Computed values

| compound | space group | functional | calculated band gap E_g [eV] |
|---|---|---|---|
| Rb2LiScSb2 | Ibam, orthorhombic | hybrid DFT (HSE06) | 1.52 |
| Na2PtCl6 | Fm-3m, cubic | hybrid DFT (HSE06) | 2.96 |
| Cr2RuO6 | Cmmm, orthorhombic | DFT (PBE) | 0.00 |
| Cs2PbF6 | P-62m, hexagonal | HSEsol | 4.17 |
| AgBi2O2Br3 | Imm2, orthorhombic | r²SCANh | 1.02 |
| RbGaGe2S6 | P1, triclinic | hybrid DFT (HSE06) | 3.74 |
| cubic sodium magnesium hydride | - | hybrid DFT (HSE06) | 3.78 |
| Mn2WBr7 | P2, monoclinic | r²SCAN+U+rVV10 | 3.44 |